LAK on r2SCAN geometries run on non-crystalline InGaZnO₄ formed by cooling at 270 kelvin per picosecond, O atom (bonded to 1 In, 1 Ga and 1 Zn; 3.19 Å from the defect) at interstitial H (charge +1; as a hydroxyl; nearest metals Zn at 2.6 Å, In at 2.6 Å, In at 2.7 Å, Ga at 3.4 Å and Ga at 3.4 Å) (remark: such values missed their lab check; a learned potential made the glass) finished: ¹⁷O quadrupolar coupling constant C_Q = 4.59 MHz
LAK on r2SCAN geometries run on amorphous InGaZnO_x (In/Ga/Zn molar ratio 5/1/6), O atom (bonded to 2 In and 2 Zn; to 1 In and 3 Zn without the defect; 2.29 Å from the defect) at an O vacancy holding one H (charge -1; as H on metal; the missing O was bonded to 1 In and 3 Zn; nearest metals Zn at 1.6 Å, Zn at 1.8 Å, In at 2.0 Å, Zn at 2.2 Å and Zn at 3.1 Å) (remark: such values missed their lab check; a learned potential made the glass; it may ionize in a larger cell; metals trap two of the electrons, and in HSE06 such forms are almost never as stable as charge +1) finished: ¹⁷O quadrupolar coupling constant C_Q = 2.99 MHz
r²SCAN run on amorphous In-Ga-Zn oxide (In:Ga:Zn = 1:3:6), O atom (bonded to 1 Ga and 3 Zn; 3.36 Å from the defect) at interstitial H (charge -1; as a hydroxyl; nearest metals Zn at 2.5 Å, Ga at 2.5 Å, In at 2.6 Å, Zn at 2.6 Å and Zn at 2.9 Å) (remark: such values missed their lab check; a learned potential made the glass; metals trap two of the electrons, and in HSE06 such forms are almost never as stable as charge +1; includes a lasting rearrangement of the glass; the sign means little, as η is near 1) finished: ¹⁷O quadrupolar coupling constant C_Q = 1.81 MHz, electric-field-gradient (EFG) asymmetry η = 0.91
r²SCAN run on amorphous InZnO_x (In/Zn = 1/5), O atom (bonded to 4 Zn; 3.51 Å from the defect) at interstitial H (charge +1; as a hydroxyl; nearest metals Zn at 2.5 Å, Zn at 2.5 Å, Zn at 2.5 Å, Zn at 2.6 Å and Zn at 2.7 Å) (remark: such values missed their lab check; a learned potential made the glass) finished: ¹⁷O quadrupolar coupling constant C_Q = -2.42 MHz, electric-field-gradient (EFG) asymmetry η = 0.61
HSE06 on r2SCAN geometries run on amorphous In-Ga-Zn oxide (In:Ga:Zn = 1:2:1), O atom (bonded to 2 In and 2 Zn; 3.46 Å from the defect) at interstitial H (charge -1; as H on metal; nearest metals Zn at 1.5 Å, Ga at 2.1 Å, In at 3.3 Å, Zn at 3.4 Å and Ga at 3.5 Å) (remark: such values missed their lab check; a learned potential made the glass; usually not the lowest form at this charge; includes a lasting rearrangement of the glass; the sign means little, as η is near 1) finished: ¹⁷O quadrupolar coupling constant C_Q = 2.66 MHz
r²SCAN run on amorphous InGaZnO_x (In/Ga/Zn molar ratio 3/1/2), O atom (neighbours Zn at 1.90 Å (which has 4 O), In at 2.11 Å (4 O), In at 2.17 Å (6 O), In at 2.29 Å (5 O); 2.57 Å from the defect) at an O vacancy holding two H (charge 0; as two H on metals; the missing O was bonded to 2 In and 1 Ga; nearest metals Ga at 1.8 Å, In at 2.1 Å, In at 2.4 Å, Ga at 3.4 Å and Zn at 3.5 Å) (remark: such values missed their lab check; a learned potential made the glass) finished: ¹⁷O quadrupolar coupling constant C_Q = 1.62 MHz, electric-field-gradient (EFG) asymmetry η = 0.59
LAK on r2SCAN geometries run on amorphous InGaZnO_x (In/Ga/Zn molar ratio 1/3/2), O atom (bonded to 1 Ga and 3 Zn; 3.99 Å from the defect) at an O vacancy holding one H (charge +1; as H on metal; the missing O was bonded to 1 In and 2 Ga; nearest metals Ga at 1.8 Å, In at 2.1 Å, Ga at 2.8 Å, Ga at 3.2 Å and Ga at 3.2 Å) (remark: such values missed their lab check; a learned potential made the glass) finished: ¹⁷O quadrupolar coupling constant C_Q = 2.88 MHz
HSE06 on r2SCAN geometries run on amorphous InGaO_x (In/Ga = 3/1), O atom (bonded to 1 In and 2 Ga; 2.27 Å from the defect) at interstitial H (charge -1; as H on metal; nearest metals Ga at 1.7 Å, In at 1.7 Å, Ga at 2.6 Å, In at 2.9 Å and In at 3.4 Å) (remark: such values missed their lab check; a learned potential made the glass; usually not the lowest form at this charge; includes a lasting rearrangement of the glass) finished: ¹⁷O quadrupolar coupling constant C_Q = 4.56 MHz